{"formula": "Sr-Au-Bi compound SrAuBi2", "case": "slab model of the (100) surface, about 7 Å thick (on the ordered crystal's own axes), with Eu for the outermost Sr", "xc": "HSE06", "calculated electronic band gap [eV]": 0.00}
{"formula": "Ru-Co-Ni compound RuCoNi", "sg": "C2/m", "case": "(100) facet, 10.5 Å film", "xc": "HISS", "calculated electronic band gap [eV]": 0.00}